According to VASP (PBEsol with hybrid band edges), BAs doped to 10^18.3 cm⁻³ with beryllium and grown at 900 °C with the anion chemical potential a fraction 0.24 of the way from the anion-poor to the anion-rich limit has a log₁₀(p/cm⁻³) of 18.14, an acceptor level above the valence band maximum of 0.0474 eV, a log₁₀ of the solubility C_sol in cm⁻³ of 19.22 and a dopant supersaturation of -0.439 eV.
At the VASP (PBEsol) level, GaAs doped to 10^20.48 cm⁻³ with beryllium and grown at 900 °C with the anion chemical potential a fraction 0.72 of the way from the anion-poor to the anion-rich limit shows a log₁₀(p/cm⁻³) of 20.48, a log₁₀ of the solubility C_sol in cm⁻³ of 20.89 and a dopant supersaturation of -0.289 eV.
At the VASP (PBEsol with hybrid band edges) level, SnS doped to 10^18.8 cm⁻³ with sodium and grown at 350 °C with the anion chemical potential a fraction 1 of the way from the anion-poor to the anion-rich limit shows a log₁₀(p/cm⁻³) of 18.87, an acceptor level above the valence band maximum of 0.00140 eV and a dopant supersaturation of -0.281 eV.
According to our DFT code (r²SCAN), AlSb, doped with 10^17.5 cm⁻³ Zn, grown at 400 °C with anion share 0.27 and 10^−1 bar of hydrogen, annealed at 400 °C has a log₁₀(p/cm⁻³) of 17.43 and a dopant supersaturation of -0.488 eV.
At the VASP (PBEsol) level, GaSe doped to 10^18.31 cm⁻³ with cadmium and grown at 620 °C with the anion chemical potential a fraction 1 of the way from the anion-poor to the anion-rich limit shows a log₁₀(p/cm⁻³) of 18.11, a log₁₀ of the concentration of compensating charges in cm⁻³ of 15.29 and a dopant supersaturation of 0.210 eV.
At the VASP (PBEsol with hybrid band edges) level, diamond (C), doped with 10^19 cm⁻³ B and 10^18.5 cm⁻³ N, grown at 1300 °C with 10^0 bar of hydrogen (remark: hydrogen from H2 or its compound with the anion, whichever gives it the lower chemical potential) shows a log₁₀(p/cm⁻³) of 16.43, a log₁₀ of the concentration of compensating charges in cm⁻³ of 15.49, a log₁₀ of the solubility C_sol in cm⁻³ of 14.80 and a dopant supersaturation of 0.578 eV.
According to VASP (PBEsol with hybrid band edges), zinc-doped GaAs with a dopant concentration of 10^20.25 cm⁻³, annealed at 475 °C after growth at 1000 °C, an anion share of 0.7 and a hydrogen partial pressure of 10^−1 bar has a log₁₀(p/cm⁻³) of 20.19, an acceptor level above the valence band maximum of 0.0223 eV, a log₁₀ of the concentration of compensating charges in cm⁻³ of 19.12 and a dopant supersaturation of -0.0935 eV.
At the VASP (PBEsol with hybrid band edges) level, Ga-doped Ge (10^20.04 cm⁻³) grown at 700 °C shows a log₁₀(p/cm⁻³) of 20.04, a log₁₀ of the concentration of compensating charges in cm⁻³ of 12.59, a log₁₀ of the solubility C_sol in cm⁻³ of 20.49 and a dopant supersaturation of -0.276 eV.
At the VASP (PBEsol with hybrid band edges) level, GaSb doped to 10^18.92 cm⁻³ with cadmium and grown at 400 °C with the anion chemical potential a fraction 0.7 of the way from the anion-poor to the anion-rich limit shows a log₁₀(p/cm⁻³) of 18.92, a log₁₀ of the concentration of compensating charges in cm⁻³ of 13.21 and a dopant supersaturation of -0.113 eV.
At the DFT code (r²SCAN) level, WS2, doped with 10^20.5 cm⁻³ Nb, grown at 850 °C with anion share 0.6 and 10^−3 bar of hydrogen, annealed at 775 °C (remark: hydrogen from H2 or its compound with the anion, whichever gives it the lower chemical potential) shows a log₁₀(p/cm⁻³) of 20.50, a log₁₀ of the solubility C_sol in cm⁻³ of 20.57 and a dopant supersaturation of -0.0457 eV.
According to VASP (PBEsol with hybrid band edges), MoS2 doped to 10^20.5 cm⁻³ with niobium and grown at 1100 °C with the anion chemical potential a fraction 0.85 of the way from the anion-poor to the anion-rich limit has a log₁₀(p/cm⁻³) of 20.50, an acceptor level above the valence band maximum of 0.177 eV, a log₁₀ of the solubility C_sol in cm⁻³ of 20.52 and a dopant supersaturation of -0.0160 eV.
At the VASP (PBEsol with hybrid band edges) level, 3C-SiC, doped with 10^16 cm⁻³ B, grown at 1800 °C with anion share 0.9 shows a log₁₀(p/cm⁻³) of 15.88, a log₁₀ of the concentration of compensating charges in cm⁻³ of 15.02, a log₁₀ of the solubility C_sol in cm⁻³ of 18.82 and a dopant supersaturation of -1.21 eV.
At the VASP (PBEsol) level, AlSb with 4% GaSb, doped with 10^19.5 cm⁻³ Si, grown at 450 °C with anion share 0.5 and 10^−3 bar of hydrogen, annealed at 350 °C shows a log₁₀(p/cm⁻³) of 19.40, an acceptor level above the valence band maximum of 0.0278 eV, a log₁₀ of the concentration of compensating charges in cm⁻³ of 18.52 and a dopant supersaturation of 0.290 eV.
At the VASP (PBEsol) level, ZnSe doped to 10^15.87 cm⁻³ with nitrogen and grown at 1000 °C with the anion chemical potential a fraction 1 of the way from the anion-poor to the anion-rich limit shows a log₁₀(p/cm⁻³) of 18.28, an acceptor level above the valence band maximum of 0.0820 eV, a log₁₀ of the concentration of compensating charges in cm⁻³ of 15.9 and a dopant supersaturation of 0.389 eV.
At the VASP (PBEsol) level, WS2 grown in a hydrogen ambient (10^0 bar, 1100 °C, anion share 0.75) with P at a doping level of 10^20.62 cm⁻³ (remark: hydrogen from H2 or its compound with the anion, whichever gives it the lower chemical potential) shows a log₁₀(p/cm⁻³) of 20.52, a log₁₀ of the concentration of compensating charges in cm⁻³ of 19.59, a log₁₀ of the solubility C_sol in cm⁻³ of 18.47 and a dopant supersaturation of 1.02 eV.
According to VASP (PBEsol), MoTe2 doped to 10^18.5 cm⁻³ with tantalum and grown at 650 °C with the anion chemical potential a fraction 0.3 of the way from the anion-poor to the anion-rich limit has a log₁₀(p/cm⁻³) of 18.36, an acceptor level above the valence band maximum of 0.0616 eV, a log₁₀ of the solubility C_sol in cm⁻³ of 21.00 and a dopant supersaturation of -0.772 eV.
According to VASP (PBEsol), Na-doped (10^19.6 cm⁻³) SnS alloyed with 30% SnSe and grown at 300 °C with an anion share of 1 has a log₁₀(p/cm⁻³) of 19.61, an acceptor level above the valence band maximum of 0.00142 eV and a dopant supersaturation of -0.169 eV.
At the VASP (PBEsol with hybrid band edges) level, 900 °C-grown Ge_(1−x)Si_x:Ga (x = 50%, Ga concentration 10^19.85 cm⁻³) shows a log₁₀(p/cm⁻³) of 19.85, an acceptor level above the valence band maximum of 0.0256 eV and a dopant supersaturation of -0.198 eV.
According to HSE (33% exact exchange) defect energies in mass action, CuI doped to 10^16.5 cm⁻³ with sodium and grown at 340 °C with the anion chemical potential a fraction 0.75 of the way from the anion-poor to the anion-rich limit has a log₁₀(p/cm⁻³) of 20.11, a log₁₀ of the concentration of compensating charges in cm⁻³ of 13.75, a log₁₀ of the solubility C_sol in cm⁻³ of 14.53 and a dopant supersaturation of 0.240 eV.
According to VASP (PBEsol with hybrid band edges), Ga-doped Si (10^19.4 cm⁻³) grown at 1200 °C has a log₁₀(p/cm⁻³) of 19.40 and an acceptor level above the valence band maximum of 0.0431 eV.
According to VASP (PBEsol with hybrid band edges), phosphorus-doped ZnTe with a dopant concentration of 10^20.2 cm⁻³, annealed at 500 °C after growth at 825 °C, an anion share of 1 and a hydrogen partial pressure of 10^−1 bar has a log₁₀(p/cm⁻³) of 19.63, a log₁₀ of the solubility C_sol in cm⁻³ of 18.19 and a dopant supersaturation of 0.719 eV.
At the DFT code (r²SCAN) level, BP doped to 10^18.45 cm⁻³ with beryllium and grown at 1100 °C with the anion chemical potential a fraction 1 of the way from the anion-poor to the anion-rich limit shows a log₁₀(p/cm⁻³) of 18.22, a log₁₀ of the concentration of compensating charges in cm⁻³ of 14.16 and a dopant supersaturation of 0.0765 eV.
At the HSE (33% exact exchange) defect energies in mass action level, MgTe with 48% ZnTe, doped with 10^17.65 cm⁻³ Li, grown at 600 °C with anion share 1 shows a log₁₀(p/cm⁻³) of 16.74 and a log₁₀ of the concentration of compensating charges in cm⁻³ of 17.14.
At the VASP (PBEsol) level, MoTe2, doped with 10^18.4 cm⁻³ Sb, grown at 650 °C with anion share 0.3 shows a log₁₀(p/cm⁻³) of 17.79, an acceptor level above the valence band maximum of 0.147 eV and a dopant supersaturation of -0.181 eV.
At the VASP (PBEsol with hybrid band edges) level, MoSe2 doped to 10^20.7 cm⁻³ with niobium and grown at 1100 °C with the anion chemical potential a fraction 0.6 of the way from the anion-poor to the anion-rich limit shows a log₁₀(p/cm⁻³) of 20.70, a log₁₀ of the solubility C_sol in cm⁻³ of 20.77 and a dopant supersaturation of -0.0432 eV.
At the VASP (PBEsol with hybrid band edges) level, ZnTe with 10% CdTe, doped with 10^20.1 cm⁻³ As, grown at 1000 °C with anion share 0.1 shows a log₁₀(p/cm⁻³) of 19.79, an acceptor level above the valence band maximum of 0.0519 eV, a log₁₀ of the concentration of compensating charges in cm⁻³ of 19.78 and a dopant supersaturation of 0.181 eV.
At the VASP (PBEsol with hybrid band edges) level, Si, doped with 10^20.16 cm⁻³ B, grown at 1200 °C shows a log₁₀(p/cm⁻³) of 20.16, a log₁₀ of the concentration of compensating charges in cm⁻³ of 14.23, a log₁₀ of the solubility C_sol in cm⁻³ of 19.95 and a dopant supersaturation of 0.123 eV.
According to our DFT code (r²SCAN), ZnTe doped to 10^17.9 cm⁻³ with phosphorus and grown at 650 °C with the anion chemical potential a fraction 0.3 of the way from the anion-poor to the anion-rich limit has a log₁₀(p/cm⁻³) of 17.78, an acceptor level above the valence band maximum of 0.0447 eV and a dopant supersaturation of -0.758 eV.
At the DFT code (r²SCAN) level, Cu2O, doped with 10^15 cm⁻³ N, grown at 700 °C with anion share 1 shows a log₁₀(p/cm⁻³) of 19.39, a log₁₀ of the concentration of compensating charges in cm⁻³ of 14.71 and a dopant supersaturation of -0.176 eV.
At the VASP (PBEsol with hybrid band edges) level, P-doped (10^17.85 cm⁻³) MoS2 alloyed with 15% WS2 and grown at 650 °C with an anion share of 0.7 shows a log₁₀(p/cm⁻³) of 16.37, a log₁₀ of the solubility C_sol in cm⁻³ of 16.81 and a dopant supersaturation of 0.328 eV.
According to HSE (33% exact exchange) defect energies in mass action, ZnTe doped to 10^19.25 cm⁻³ with arsenic and grown at 1000 °C with the anion chemical potential a fraction 0.35 of the way from the anion-poor to the anion-rich limit has a log₁₀(p/cm⁻³) of 19.25, a log₁₀ of the concentration of compensating charges in cm⁻³ of 16.7 and a dopant supersaturation of -0.186 eV.
According to VASP (PBEsol with hybrid band edges), As-doped (10^17.3 cm⁻³) ZnTe alloyed with 11% ZnSe and grown at 800 °C with an anion share of 0.5 has a log₁₀(p/cm⁻³) of 17.10, an acceptor level above the valence band maximum of 0.0900 eV, a log₁₀ of the solubility C_sol in cm⁻³ of 18.54 and a dopant supersaturation of -0.503 eV.